First-principles data

r2SCAN+U predicts that KCo2F6 [F-43m] has a density ρ of 3.67 g/cm3 and an E_hull (compound itself excluded from the hull) of 29 meV/atom.

r2SCAN+rVV10 predicts that tetragonal KSr(OH)Se·4H2O [P4mm, no. 99] has a magnetic moment per atom of 0.00 Bohr magnetons per atom.